Calculated properties

r2SCAN+rVV10 predicts that InRbBr3 (space group R-3) has an E_form of -1.36 eV atom⁻¹.